Calculated properties

| Crystal | Symmetry | System | Theory | Remark | Result |
|---|---|---|---|---|---|
| tin(II) telluride | P-6m2, No. 187 | - | LDA | - | near-Fermi-level density of states (DOS, window half-width ≈ 0.2 eV) 0.383 states/eV per atom; ⟨vF⟩ 7.870 10⁵ m/s |
| IGZO | R3m, No. 160 | (0001) biaxial strain, ε = +1.2% | PET-OMat-S (machine-learned potential) | - | V/N 12.3 Å³/atom |
| titanium(IV) sulfide | - | two-dimensional (2D) nanosheet | r²SCAN+SOC | - | ionisation energy 6.08 eV |
| Mg2PBr | P-6m2, No. 187 | +1.5% shear deformation between [1-100] and [11-20] | GLLB-SC | - | harmonic average of the effective mass of holes over crystal directions 0.773 m₀ |
| Co2RhPt | P3m1, No. 156 | - | optB88-vdW | - | near-Fermi-level density of states (DOS, window half-width ≈ 0.2 eV) 1.138 states/eV per atom; degree of spin polarisation around EF -25.86 %; highest spin magnetic moment among all atomic sites 1.882 μB |
| ZnGeAl | P4mm | - | LDA | - | V/N 16.8 Å³/atom |
| cubic perovskite CsCaF3 | Pm-3m | - | PBEsol | doubtful | harmonic average of the effective mass of holes over crystal directions 3.631 m₀ |
| PdPt3Ni4Si8 | Pm, No. 6 | - | PET-OMat-S (machine-learned potential) | - | V/N 13.8 Å³/atom |